Computed values

Crystal, Space group, System, Method, Remark, Result
reaction RhO(MeCp)* → Rh(MeCp)* + O* on Rh(111), -, -, optB88-vdW//rev-vdW-DF2, this method puts whole depositions too far uphill, energy of reaction with all species adsorbed separately -0.26 eV
PF3 on Co(0001), -, -, rev-vdW-DF2, this method missed its lab check, "adsorption energy ΔE_ads (exothermic negative) -1.50 eV; formation energy (gas-phase references: HF, PH3, H2) -2.90 eV"
"NH2/NH-terminated β-Si3N4(0001) (6.0 NH2/nm², 6.0 NH/nm²)", -, "etch step (*N)2(*NH)GeF + HCl(g) → (*N)2GeClF···*NH2 (HCl adding across the Ge-N back bond (to *NH); Ge in place of the reacting Si atom), 1.50 nm² cell", r²SCAN+rVV10, this method missed its lab check on barriers; a higher saddle may lie on the way, ΔETS vs. isolated reactants 0.19 eV; activation barrier in the backward direction from an intermediate 0.94 eV
an adlayer of CN on Mo/N-terminated β-Mo2N(001), -, 1.08 nm² cell, r²SCAN+rVV10//rev-vdW-DF2, "not checked against measurements; the surface itself rearranges; at best metastable in rev-vdW-DF2; a forced packing, past saturation", "coverage-dependent average formation energy per adsorbate, θ = 14.8 nm⁻², relative to CH4, NH3 and H2 in the gas phase 3.43 eV"
an antiparallel bilayer of PtS2 on HfS2 in AbC BaC stacking, -, "sites lettered from the bottom, anions in capitals, strained to a common lattice", rev-vdW-DF2, not checked against measurements; sensitive to the choice of valence shells, relative stacking energy (AbC AcB set to zero) 10.18 meV per unit cell; van der Waals gap (distance between facing atomic planes) 2.965 Å
product-side complex on the gas-phase ligand-exchange pathway from MoOF4 + Si2H6 to MoH(O)F3 + SiH3SiH2F, -, singlet, PBE0-D3(BJ)//ωB97X-D3(BJ), not checked against measurements, "enthalpy minus the summed enthalpies of the isolated reactants, all at 298 K -26.1 kJ/mol"
clean (100) surface of TiN, -, "reaction [C5H7O2]* + Ru(EtCp)2 → EtCp* + [C5H7O2]Ru(EtCp)* (Ru(EtCp)2 = bis(ethylcyclopentadienyl)ruthenium) at a full inhibitor layer of acetylacetone (enol) (bound by Hacac → C5H7O2* + ½ H2; 3.4 per nm²), 1.78 nm² cell", r²SCAN+rVV10, "not checked against measurements; a structure isn't fully relaxed; a surface atom is drawn up, over an unknown barrier; from a constrained structure, not a true saddle; its electronic state is in doubt", saddle-point energy relative to the isolated reactants 7.30 eV; activation barrier relative to the adsorbed state 7.91 eV
amorphous SiO2 with 4.1 OH per 100 Å² of surface, -, "inhibitor layer of trimethoxy(propyl)silane (bound by Si(nPr)(OMe)3 + H* → SiC5H13O2* + CH4O), 1.45 nm² cell", r²SCAN+rVV10, this method missed its lab check on layers' densities and losses; one patch of a glass that a learned potential made; the slab has a lower form; this layer may not form, differential reaction energy per molecule between coverages of 0 and 0.7 nm⁻² -0.97 eV; differential reaction energy per molecule between coverages of 0.7 and 1.4 nm⁻² -0.77 eV; differential reaction energy per molecule between coverages of 1.4 and 2.1 nm⁻² -0.48 eV; differential reaction energy per molecule between coverages of 2.1 and 2.8 nm⁻² -0.50 eV; differential reaction energy per molecule between coverages of 2.8 and 3.4 nm⁻² 1.07 eV
free-standing (100) slab of monoclinic (P21/c) HfO2 with 6 cation layers, -, with 2 NH3 taken up on each face per 27 Å² cell, HSE06 on r²SCAN+rVV10 geometries, not checked against measurements; sensitive to the arrangement of H, abs(E_vac(top face) − E_vac(bottom face)) 0.02 eV; IP − IP_bare (each from the bulk valence band edge and averaged over both faces) -3.58 eV
"Y2O3(111) (bixbyite, fluorinated, bridging F at 3.1 nm⁻²)", -, surface F atom (bonded to 2 Y; level with the surface's top heavy atom; one of 2 alike), HSE06 ΔSCF on r²SCAN+rVV10 geometries, "its lab check passed, but had no case like this", F 1s core-electron binding energy (CEBE) relative to vacuum after calibration to a single measured line 688.96 eV
"bare tetragonal SrTiO3(001), TiO2-ended", -, "etch step NF3(g) → F (on 1 Ti) + NF2 (on 1 Ti), where the NF2 is held only through its F, with no bond from its N to the surface (NF3 breaking its N-F bond), 1.21 nm² cell", r²SCAN+rVV10, a far lower form of the product probably exists, difference in zero-point vibrational energy between the product and the separated reactants -0.05 eV
amorphous InGaZnO4, -, "Ga atom (neighbours O at 1.83, 1.84 and 1.86 Å; H at 1.60 Å; nearest metal Zn at 2.87 Å; 1.6 Å from the defect) at an O vacancy holding one H (charge +1; as H on metal; the missing O was bonded to 1 In, 1 Ga and 1 Zn; nearest metals Ga at 1.7 Å, Zn at 2.1 Å, In at 2.3 Å, Zn at 2.8 Å and Zn at 3.0 Å)", HSE06 on r²SCAN geometries, such values missed their lab check; a learned potential made the glass, C_Q (e²qQ/h) of ⁷¹Ga -10.8 MHz; ηQ 0.80
α-Ga2O3, R-3c, "Hf on Ga's site, charge +1, no free-carrier scattering, 1e20 defects/cm³, averaged over directions", PBEsol (partly with r²SCAN force constants) + T-matrix and Boltzmann transport, the same calculation in r2SCAN missed its lab check on dopants that give free carriers; the defect's scattering is probably a little low, "κL (300 K, boundary MFP 20 nm) 5.18 W/m·K; κL (300 K, boundary MFP 100 nm) 7.56 W/m·K; κL (300 K, boundary MFP 1000 nm) 10.8 W/m·K"
elementary step MoO(C6H6)* + * → MoO* + C6H6* on Mo(110), -, -, RPBE//rev-vdW-DF2, the saddle has no imaginary mode on a rigid slab, "intrinsic activation energy of the surface step, from the adsorbed reactant 0.57 eV"
non-crystalline In-Zn oxide of metal composition In:Zn = 1:1, -, "O atom (of a hydroxyl; neighbours Zn at 2.02 Å (which has 4 O), In at 2.21 Å (6 O), Zn at 2.27 Å (5 O); H at 0.990 Å; 0.99 Å from the defect) at interstitial H (charge +1; as a hydroxyl; nearest metals Zn at 2.4 Å, In at 2.5 Å, Zn at 2.6 Å, In at 2.6 Å and In at 2.7 Å), 1 eV broadening, energy scale calibrated to ZnO's measured peak", r²SCAN with half a core hole, not checked against measurements; a learned potential made the glass, O K-edge XAS peak cross-section (1st of 3 peaks) 0.69 Mb; X-ray absorption cross-section σ at the 2nd of 3 O K-edge peaks 1.15 Mb; σ_abs at the 3rd of 3 O K-edge peaks 1.24 Mb
Al6Re, "Cmcm, No. 63", Re vacancy (V_{Re}), PBEsol + transition-state theory with r²SCAN vibrations, the same calculation in r2SCAN missed its lab check on diffusion in compounds; a lower path may exist; may not be converged with the cell's size, "lg D of the migrating defect in the [100] direction (a axis), D in cm² s⁻¹, 300 °C -36.6"
gas-phase EI fragmentation pathway SiH(NSi2H6) + e⁻ → [SiH]⁺ + NSi2H6 + 2e⁻, -, -, ωB97M-V//ωB97X-D3(BJ), not checked against measurements, thermochemical reaction threshold ΔE(0 K) 12.41 eV
Ca2Hg, "Pnma, No. 62", "r2SCAN structure, axes b < a < c", LAK, -, "a-axis ρ₀λ figure of merit in the constant-mean-free-path approximation 30.3 ×10⁻¹⁶ Ω m²; ρ₀λ product along b (constant mean free path approximation) 14.3 ×10⁻¹⁶ Ω m²; resistivity–mean free path product for transport along c, constant-λ approximation 29.9 ×10⁻¹⁶ Ω m²; resistivity-mean free path product ρλ in the constant-λ approximation (from the orientationally averaged conductivity) 22.0 ×10⁻¹⁶ Ω m²"
wurtzite Zn0.67Mg0.33O containing 4.17 at.% strontium relative to total cations, -, "stress-free, one quasi-random Zn30Mg16Sr2O48 cell", r²SCAN+rVV10, -, effective coordination number of zinc 4.0; mean bond length at Zn sites 1.975 Å; effective coordination number of magnesium 4.0; mean bond length at Mg sites 1.966 Å; effective coordination number of strontium 4.1; mean bond length at Sr sites 2.318 Å
gas-phase dissociative electron attachment e⁻ + GeMe3 → GeMe2 + CH3⁻, -, -, B2GP-PLYP-D3(BJ)//ωB97X-D3(BJ), not checked against measurements; a structure keeps a stray imaginary mode, thermochemical reaction threshold ΔE(0 K) 2.10 eV
Cu, "Fm-3m, No. 225", "pair of S atoms, each substituting for Cu,, 108-site supercell", RPBE on rescaled r²SCAN geometries, "the same calculation in r2SCAN missed its lab check on indium's pairs in Cu and Ag; the two sharing one site, which wasn't tried, may be lower; the interaction reaches far, so further shells and periodic images may matter", binding energy of the lowest-energy configuration found (positive = attractive) 0.332 eV
gaseous AlF2, -, name: aluminium difluoride, ωB97M-V without VV10//ωB97X-D3(BJ), -, μ 2.02 D
one Ti atom on substrate-free monolayer 1H-WSe2 with a W-centred vacancy including three of its first-shell Se atoms (cut from the top face), -, at the transition state for passing through, r²SCAN+rVV10, -, "deformation energy, E_def, of the 2D sheet 1.75 eV"
AlClF(ads) on NiAl(110) with Al/Ni termination, -, -, r²SCAN+rVV10//rev-vdW-DF2, the same calculation in rev-vdW-DF2 missed its lab check, "formation energy ΔEf with respect to solid aluminum and gaseous HCl, HF and H2 -3.99 eV"